DFT results

r2SCAN+rVV10 gives the reaction Si-O + HCl → Si-Cl + H-O of one molecule with one Si-O bond in Al₂SiO₅ in the amorphous state (post-reaction structure for one representative 1.59 Å bond, target Si linked to 4 O, leaving-group O linked to 1 Si and 1 Al at 143° to that bond) (remark: a learned potential made the glass; the molecule splits at another bond first) a Si–O distance (attacked atom to leaving atom) of 2.80 angstrom, a distance between the attacked Si and the Cl of the molecule of 2.00 angstrom, an internuclear distance r from the transferred H to the Cl of the attacking molecule of 3.62 angstrom and an O···H distance (leaving atom to transferred atom) of 0.97 angstrom.